First-principles data

Calculations on the (010) surface of TiW in Cmmm (6.8 Å film) with MACE-MPA-0 (machine-learned potential) yield a surface energy of 2.29 J/m².
Calculations on the (001) facet of Ti$_{2}$Cu in I4/mmm, no. 139 (5.3 Å film) with DFT-r2SCAN yield a surface energy of 2.79 J/m².
Calculations on the (110) facet of MnCo$_{2}$Pd in P4mm, no. 99 (3.9 Å film) with DFT-PBE yield an average nearest-neighbor distance of 2.406 angstrom, a height difference between the highest and lowest nuclei in the film of 2.062 angstrom and a shortest interatomic distance of 2.253 angstrom.
With DFT-r2SCAN, we obtain for a slab cut parallel to the (001) plane of CuAsS (about 11 Å thick, with Ag for the outermost As) (remark: doubtful) a DOS within ~0.2 eV of E$_{F}$ of 0.070 states/eV per atom.